Q: What does r²SCAN+rVV10 give for Ti₄TaTc₄ in I4mm?
A: The energy of formation is -0.5 eV per atom.

Task: estimate the r2SCAN meta-GGA result for FeCoNi₂ in I4̄.
Answer: largest atomic moment 3.01 μB, magnetisation 1.63 T, size of the spin polarisation at Fermi level 62 % and lead of parallel spins over the best other order 110 meV per magnetic atom

Task: estimate the optB86b-vdW result for IrTeBr in Pmmn.
Answer: density 8.62 g/cm³ and energy above competing phases 46 meV/atom

Task: estimate the r2SCAN meta-GGA result for Li₂V₇O₉ in C2/m.
Answer: largest atomic moment 1.92 μB, magnetisation 0.00 T, size of the spin polarisation at Fermi level 0.0 % and lead of parallel spins over the best other order -314 meV per magnetic atom

Task: estimate the r2SCAN meta-GGA result for chalcopyrite TlCuS₂.
Answer: shear modulus 23 GPa and Young's modulus 62 GPa

Task: estimate the HSE06 hybrid DFT result for RbNaCdSe2 in P3m1.
Answer: calculated least direct gap 1.64 eV

Task: estimate the HSE06 hybrid DFT result for PbBiTe₂Br in Pnma.
Answer: calculated least direct gap 1.60 eV

Task: estimate the HSE06 hybrid DFT result for TaO2F in P4/mmm.
Answer: bulk modulus in HSE06 195 GPa, shear modulus in HSE06 99 GPa and Young's modulus in HSE06 253 GPa
Experimentally, TaO2F (Pm-3m) has a bulk modulus of 36 GPa.

Q: What does r²SCAN+U+rVV10 give for RbMnFeCl₆ in Pmmm?
A: The net moment is 0.0 μB per atom.

Q: What does r2SCAN meta-GGA give for YRu4B4 in P42/nmc?
A: The density is 8.54 g/cm³, the energy above competing phases is 44 meV/atom, the cohesive energy is 6.50 eV/atom and the states at Fermi level is 0.62 per eV per atom.

Task: estimate the DFT (PBE) result for ScNiCuGa in F-43m.
Answer: bulk modulus 117 GPa

Task: estimate the r2SCAN meta-GGA result for Zr₄RuRh in I422.
Answer: energy of formation -0.5 eV per atom

Q: What does r²SCAN+U give for SrMo₂O₄ in Cmcm?
A: The calculated least direct gap is 3.13 eV.

Task: estimate the r2SCAN meta-GGA result for NaIrS2 in P-3m1.
Answer: calculated band gap 1.4 eV

Task: estimate the HSE06 hybrid DFT result for RbNaS in P4/nmm.
Answer: net moment 0.0 μB per atom

Task: estimate the DFT (PBE) result for SrZnSi₂O₆ in P1.
Answer: density 3.69 g/cm³, energy above competing phases 101 meV/atom and cohesive energy 5.60 eV/atom